Formula	Symmetry	Functional	Formation energy [eV per atom]
Ba-Zr-Al compound BaZrAl<sub>8</sub>	C2/m, no. 12	PET-OMat-S (machine-learned potential)	-0.14